optB88-vdW//rev-vdW-DF2 run on adsorbed COOH on Ru(0001) (cyclopentadienyl precoverage 1.3 nm⁻²), 1.59 nm² cell (remark: the same calculation in rev-vdW-DF2 missed its lab check on clean surfaces; the clean surface's cell may differ in width) finished: change in adsorption energy relative to the clean surface (positive = weaker binding) = -0.13 eV